{"formula": "Mg2Cd2STe3", "sg": "Cm", "case": "under 0.5 GPa", "xc": "r²SCAN", "distance from Mg to its farthest first-shell neighbor [angstrom]": 2.843, "ΔV/V0 [%]": -1.133}
{"formula": "RbNaMgO2", "sg": "C2/c", "case": "at 10 GPa", "xc": "r²SCAN", "distance from Mg to its farthest first-shell neighbor [angstrom]": 1.957, "ΔV/V0 [%]": -12.11}
{"formula": "MgPb2I6", "sg": "C2/m", "case": "-3% uniaxial strain along [010]", "xc": "r2SCAN+D3(BJ)", "distance from Mg to its farthest first-shell neighbor [angstrom]": 2.962, "mean transverse strain ε_trans [%]": 0.834}
{"formula": "MgCu2SiSe4", "sg": "Pmn21", "case": "-2.4% uniaxial strain along [010]", "xc": "r²SCAN", "distance from Mg to its farthest first-shell neighbor [angstrom]": 2.608, "mean transverse strain ε_trans [%]": 0.738}
{"formula": "Mg3CdO4", "sg": "Pmmm", "case": "+0.75% [100] uniaxial strain", "xc": "r²SCAN", "distance from Mg to its farthest first-shell neighbor [angstrom]": 2.233, "mean transverse strain ε_trans [%]": -0.163}
{"formula": "Mg5Y", "sg": "Cmmm", "xc": "r²SCAN", "distance from Mg to its farthest first-shell neighbor [angstrom]": 3.366}
{"formula": "MgVO2", "sg": "C2/m", "case": "+1% [100] uniaxial strain", "xc": "HSE06", "distance from Mg to its farthest first-shell neighbor [angstrom]": 2.104, "mean transverse strain ε_trans [%]": -0.209}
{"formula": "wolframite-type MgWO4", "case": "under biaxial strain of +0.8% in the (001) plane", "xc": "r²SCAN", "distance from Mg to its farthest first-shell neighbor [angstrom]": 2.184, "(001) out-of-plane strain [%]": -0.529}
{"formula": "Mg4Se3Te", "sg": "Cm", "case": "-1% uniaxial strain along [010]", "xc": "r²SCAN", "distance from Mg to its farthest first-shell neighbor [angstrom]": 2.759, "mean transverse strain ε_trans [%]": 0.337}
{"formula": "MgZnO2", "sg": "Pmn21", "xc": "r²SCAN", "distance from Mg to its farthest first-shell neighbor [angstrom]": 1.987}
{"formula": "Ba2MgCd3Ge4", "sg": "C222", "xc": "r²SCAN", "distance from Mg to its farthest first-shell neighbor [angstrom]": 2.765}
{"formula": "MgBe2SeS2", "sg": "Cc", "case": "+1.2% [001] uniaxial strain", "xc": "HSE06", "distance from Mg to its farthest first-shell neighbor [angstrom]": 2.530, "mean transverse strain ε_trans [%]": -0.294}
{"formula": "β-NaFeO2-type MgSiN2", "case": "under biaxial strain of +2.25% in the (100) plane", "xc": "r²SCAN", "distance from Mg to its farthest first-shell neighbor [angstrom]": 2.163, "(100) out-of-plane strain [%]": -1.458}
{"formula": "Mg3Hf2TiIr3Ga3", "sg": "Imm2", "case": "under biaxial strain of +2.4% in the (001) plane", "xc": "r²SCAN", "distance from Mg to its farthest first-shell neighbor [angstrom]": 3.337, "(001) out-of-plane strain [%]": -3.315}
{"formula": "SrMg2Ti2O7", "sg": "Imm2", "case": "under 12 GPa", "xc": "r²SCAN", "distance from Mg to its farthest first-shell neighbor [angstrom]": 2.143, "ΔV/V0 [%]": -6.935}
{"formula": "Mg3CdSSeTe2", "sg": "Cm", "case": "under 1 GPa", "xc": "r²SCAN", "distance from Mg to its farthest first-shell neighbor [angstrom]": 2.747, "ΔV/V0 [%]": -2.094}
{"formula": "Mg2CdHgS2Se2", "sg": "Pmm2", "case": "under biaxial strain of -1.5% in the (010) plane", "xc": "r²SCAN", "distance from Mg to its farthest first-shell neighbor [angstrom]": 2.557, "(010) out-of-plane strain [%]": 1.501}
{"formula": "Co2RhNi3Mg6", "sg": "Immm", "xc": "r²SCAN", "distance from Mg to its farthest first-shell neighbor [angstrom]": 2.632}
{"formula": "Mg3V2O8", "sg": "Cmce", "case": "+3.6% [001] uniaxial strain", "xc": "r²SCAN", "distance from Mg to its farthest first-shell neighbor [angstrom]": 2.157}
{"formula": "CaMg3Se4", "sg": "Cm", "case": "-3.6% [010] uniaxial strain", "xc": "r²SCAN", "distance from Mg to its farthest first-shell neighbor [angstrom]": 2.660, "mean transverse strain ε_trans [%]": 1.222}
{"formula": "Mg4Cd2TeSe5", "sg": "P1", "xc": "PBEsol", "distance from Mg to its farthest first-shell neighbor [angstrom]": 2.758}
{"formula": "Mg3ZnO4", "sg": "Cmmm", "case": "under biaxial strain of +2.4% in the (001) plane", "xc": "r²SCAN", "distance from Mg to its farthest first-shell neighbor [angstrom]": 2.158, "(001) out-of-plane strain [%]": -1.145}
{"formula": "Mg2SiO4", "sg": "Cmc21", "case": "under biaxial strain of +2.4% in the (001) plane", "xc": "r²SCAN", "distance from Mg to its farthest first-shell neighbor [angstrom]": 2.128, "(001) out-of-plane strain [%]": -1.195}
{"formula": "MgNiO2", "sg": "Pmmm", "case": "-1.5% uniaxial strain along [001]", "xc": "HSE06", "distance from Mg to its farthest first-shell neighbor [angstrom]": 2.100, "mean transverse strain ε_trans [%]": 0.359}